| crystal | space group | case | method | result |
|---|---|---|---|---|
| Ag₂CoY₈ | C2/m, #12 | +1.5% uniaxial strain along [001], other dimensions held | r²SCAN | avg. NN distance r_NN 2.879 Å; shortest Ag–neighbor distance in the first coordination shell 2.886 Å; longest center-to-vertex distance in the Ag coordination polyhedron 3.397 Å |
| Ni₃Co₃PtMn | Amm2, #38 | +1.5% biaxial strain in the (010) plane, other dimensions held | GGA-PBEsol | avg. NN distance r_NN 2.501 Å; shortest Mn–neighbor distance in the first coordination shell 2.502 Å; longest center-to-vertex distance in the Mn coordination polyhedron 2.636 Å |
| anatase (TiO₂) | - | +2.25% shear strain between [001] and [110] | HSE | avg. NN distance r_NN 1.928 Å; shortest Ti–neighbor distance in the first coordination shell 1.928 Å; longest center-to-vertex distance in the Ti coordination polyhedron 1.980 Å |
| Y3AgPd2Si2Ge | Amm2 | +3% uniaxial strain along [100], other dimensions held | r²SCAN | avg. NN distance r_NN 2.728 Å; shortest Ag–neighbor distance in the first coordination shell 2.749 Å; longest center-to-vertex distance in the Ag coordination polyhedron 3.304 Å |
| Al₃Ga₅N₄As₄ | R3m, #160 | on the lattice of Ga5Al3N4P4 | r²SCAN | avg. NN distance r_NN 2.081 Å; average As-site bond length (4 nearest neighbors) 2.301 Å |
| PdIr₄Nb₅ | P4/mmm, #123 | +2% uniaxial strain along [001], other dimensions held | r²SCAN | avg. NN distance r_NN 2.812 Å; shortest Ir–neighbor distance in the first coordination shell 2.789 Å; longest center-to-vertex distance in the Ir coordination polyhedron 2.852 Å |
| Mn₂HfAs₂ | I4/mmm, #139 | +1% biaxial strain in the (110) plane, other dimensions held | r²SCAN | avg. NN distance r_NN 2.444 Å; shortest Hf–neighbor distance in the first coordination shell 3.080 Å; longest center-to-vertex distance in the Hf coordination polyhedron 3.431 Å |
| RuRb₄O₄ | C2/m, #12 | on the lattice of Cs4RuO4 | r²SCAN | avg. NN distance r_NN 2.322 Å; mean first-shell distance ⟨R⟩ for the Rb site 3.003 Å |